Formula & Symmetry & Case & lab value & Theory & Remark & Result \\
\hline
Al2PAs & R3m, no. 160 & (11-20) facet, 7.9 Å film & - & DFT-PBEsol & - & γ_surf 0.9 J/m^2 \\
Na2Zn & I4/mcm, no. 140 & (101) facet, 9.0 Å film & - & DFT-PBE & - & γ_surf 0.3 J/m^2 \\
Au4Al5Ga3 & P-43m, no. 215 & neutral antisite Ga on the Au sublattice, 24-atom cell & - & PBE+D3(BJ) & - & density of states within about 0.4 eV of the Fermi energy 0.298 states/eV per atom \\
cesium aluminate & I41/amd, no. 141 & substitutional Si on the Al site, under -1% of biaxial strain in the (001) plane, 1 in 8 & - & DFT-PBEsol & - & substitution energy 2.8 eV \\
AlGa2Se2S & - & atomically thin sheet & - & DFT-PBE & - & theoretical band gap Eg 2.2 eV \\
CdZn2S2Se & I-4m2, no. 119 & neutral Cu at an interstitial site, 30-atom cell, from the pure elements & - & DFT (r2SCAN) & - & formation energy 2.7 eV \\
alpha-diplatinum silicide & - & (100) facet, 7.9 Å film & Pt2Si (I4/mmm): work function 5.6 eV & WC & - & E_vac − EF 5.2 eV \\
Nb6InSn & Pm-3 & neutral Sn-on-In antisite, 32-atom cell & - & DFT-PBEsol & - & mean outward relaxation of the nearest neighbours around the defect -0.007 Å; largest displacement of a host atom 0.009 Å \\
HfTiN2 & P2/m, no. 10 & neutral Ti vacancy (site 2 of 2), 24-atom cell, from the pure elements & - & DFT-PBEsol & doubtful: it includes the strain energy of another functional's geometry & formation energy 2.9 eV \\
α-SnO & P4/nmm & sheet, 4 layers & - & PBE+D3(BJ) & - & cleavage energy 0.6 J/m^2 \\
MgTiSnO5 & Cmc21 & - & - & rigid-ion Morse (force field) & - & V/N 12 Å³ per atom \\
InGaAl2N4 & Cm & (010) surface, 6.4 Å film & - & HSE06@PBE & - & theoretical band gap Eg 2.8 eV \\
SnGeS2Se2 & Cm, no. 8 & atomically thin sheet, 1 layer & - & revPBE+D3(BJ) & - & cleavage energy 0.6 J/m^2 \\
MgZr & R-3m & (11-20) surface, 9.1 Å film & - & DFT (LDA) & - & density of states within about 0.2 eV of the Fermi energy 0.914 states/eV per atom \\
monoclinic Ba2BiTaO6 & - & - & - & DFT-PBE & - & V/N 16 Å³ per atom \\
TiGeS2Se2 & - & atomically thin sheet & - & DFT-PBEsol & - & a 3.537 Å; avg. NN distance rNN 2.412 Å; vertical height h between the lowest and highest atoms 2.970 Å; average distance from Ti to its 6 nearest neighbors 2.484 Å; average distance from Ge to its 6 nearest neighbors 2.504 Å \\
Ru2PtNi & C2/m, no. 12 & (010) facet, 6.7 Å film & - & r2SCAN+rVV10 & - & E_vac − EF 4.8 eV \\
beta-silicon nitride & P63/m, no. 176 & neutral N vacancy (site 2 of 2), 28-atom cell & - & DFT-PBEsol & - & total magnetic moment per cell 0.999 Bohr magnetons; largest atomic spin magnetic moment 0.101 Bohr magnetons \\
1T-tin disulfide & - & atomically thin sheet, 1 layer & SnS2 (P-3m1): electron affinity 4.16 eV (single crystal, 300 K, slight surface contamination, possible band bending, XPS and IPES) & PBE+D3(BJ) & - & CBM depth below vacuum 5.2 eV \\
HfZrGe2O8 & I-4 & Ga substituting for Ge (site 2 of 2), 25% Ga & - & TPSS & - & total magnetic moment per cell 1 Bohr magnetons; largest atomic spin magnetic moment 0.105 Bohr magnetons \\
Ga3PAs2 & Pmn21, no. 31 & (100) facet, 5.9 Å film & - & HSE06@PBE & - & ionization potential 5.5 eV \\
gallium(II) sulfide & P-6m2, no. 187 & atomically thin sheet, 3 layers & GaS (P63/mmc): ionisation energy 6.5 eV & DFT (LDA) & - & ionization potential 5.7 eV \\
In2AlSb2As & P3m1 & (11-20) surface, 6.6 Å film & - & hybrid DFT (HSE06) & - & CBM depth below vacuum 4.5 eV \\
zinc-blende cadmium telluride & F-43m, no. 216 & neutral antisite Te on the Cd sublattice, 32-atom cell, Cd-rich & - & MACE-MPA-0 (machine-learned potential) & - & formation energy 3.0 eV \\
In2GaAlN4 & P3m1, no. 156 & (11-20) facet, 5.1 Å film & - & DFT (LDA) & - & theoretical Eg (direct) 0.527 eV \\
2H-tungsten disulfide & - & neutral S vacancy, under +2.4% of biaxial strain in the (0001) plane, 24-atom cell, W-rich & - & PBE+D3(BJ) & - & formation energy 2.4 eV \\
MgCuAl2 & Cmcm & (001) surface, 14.1 Å film & - & LDA (VWN) & - & theoretical band gap Eg 0.0 eV \\
HfZrO4 & P21/m & (010) surface, 3.6 Å film & - & LAK & doubtful: it includes the strain energy of another functional's geometry & γ_surf 1.1 J/m^2 \\
Na2MgSiO4 & Pc, no. 7 & neutral Na vacancy (site 2 of 2), 32-atom cell & - & DFT-PBE & - & total magnetic moment per cell 1 Bohr magnetons; largest atomic spin magnetic moment 0.123 Bohr magnetons \\
CoNi & R-3m, no. 166 & (11-20) facet, 4.9 Å film & - & PET-OMat-S (machine-learned potential) & - & γ_surf 2.4 J/m^2 \\
BiSbTe3 & R3m, no. 160 & atomically thin sheet, 1 layer & - & rev-vdW-DF2 & - & theoretical Eg (direct) 1.027 eV \\
HgSiCSe & R3m, no. 160 & atomically thin sheet, 2 layers & - & PBE+D3(BJ) & - & avg. NN distance rNN 2.072 Å; vertical height h between the lowest and highest atoms 9.641 Å; mean interlayer d-spacing 6.344 Å \\